First-principles data

shorted FeCAP made of (001)-oriented Pca21 ZrO₂ and (111)-oriented, titanium-terminated TiN electrodes, 10 cation layers, rock-salt TiN strained to match the film, abrupt interfaces, single domain, polarization referenced to cubic fluorite
functional: TASK on r²SCAN+rVV10 geometries
remark: the same calculation in r2SCAN+rVV10 missed its lab check; a band edge is near the Fermi level in r2SCAN+rVV10, so carriers may spill into the film; electrons in the film probably pin an interface's barrier; includes any change in the interface's bonding
ferroelectric modulation of the electron barrier height (polarisation away from minus towards the electrode): 0.96 eV